DFT results

With PET-MAD-S 1.6 (machine-learned potential), we obtain for TaMoN2 in P-3m1 a volume of 10 Å³ per atom.
With DFT-PBEsol, we obtain for the neutral point defect V_Ti in δ-titanium dihydride (48-atom cell) a mean outward shift of the defect site's first shell of neighbours of -0.042 Å and a largest shift of a host atom of 0.042 Å.
With PET-OMat-S (machine-learned potential), we obtain for Si6GeC3Sn2 in Cm an elastic Debye temperature of 430.7 K.
Calculations on In2Ga3AlSb6 in Pm with DFT-PBEsol (remark: doubtful: it includes the strain energy of another functional's geometry) yield a formation energy of -0.1 eV per atom.
Calculations on a (010)-oriented surface of ordered Zr0.6Ti0.4C in C2/m (4.6 Å film) with DFT-PBE (remark: doubtful) yield a density of states within about 0.2 eV of the Fermi level of 0.104 states/eV per atom.
With DFT-PBE, we obtain for the neutral point defect H_i in RhAl3 in Pm-3m (32-atom cell, Al-rich) (remark: doubtful: it includes the strain energy of another functional's geometry) a formation energy of 1.2 eV.
With PBE+D3(BJ), we obtain for a nanosheet of BiSb3Te6 in Cm (2 layers) a cleavage energy of 0.6 J/m².
With rev-vdW-DF2, we obtain for a nanosheet of 2H-tungsten telluride (3 layers) an electron affinity of 3.9 eV.
With HSE06+D3(BJ), we obtain for NbVO5 in Cc a calculated widest gap near the Fermi level of 3.416 eV and a calculated gap between filled and empty levels of 3.416 eV.
Calculations on the point defect O_N (5-fold site) in Ta4N5 in I4/m (1 in 20) with DFT (r2SCAN) yield a density of states within about 0.4 eV of the Fermi level of 0.191 states/eV per atom.
Calculations on ordered PtGe0.5Si0.5 in Pmn21 with SevenNet-0 (machine-learned potential) yield a volume of 16 Å³ per atom.
With DFT-PBEsol, we obtain for the neutral point defect Cu_Al (next to 9 Al and 3 Cu) in CuAl3 in C2/m (48-atom cell) a density of states within about 0.4 eV of the Fermi level of 0.341 states/eV per atom.